DFT results

Mg2PdZn (P4/mmm), -3% uniaxial strain along [110] by PET-OMat-S (machine-learned potential) => lowest optical phonon at the zone centre (negative if imaginary) 100.5 cm⁻¹
Mo2SiGe3 (Pm) by PW91 => volume 15.9 Å³ per atom
Co2FeAl (Cmmm) by PET-OMat-S (machine-learned potential) => volume 11.6 Å³ per atom
PbZn2SSe2 (P-3m1) by PET-OMAD-S (machine-learned potential) => lowest optical phonon at the zone centre (negative if imaginary) -102.0 cm⁻¹
Ge2In2O5 (P-3m1) by rev-vdW-DF2 => computed smallest direct gap 0.430 eV
SnAl2 (P-3m1) by DFT-PBE => volume 20.9 Å³ per atom
VN (I4/mmm), cell parameters taken from CrN by HSEsol => largest spin moment on one atom 1.252 μB
MgGeO2 (C2/m), at 20 GPa by DFT (LDA) (remark: doubtful: the k-points may have missed a band edge, or a crossing of bands) => mean electron mass 0.53 electron masses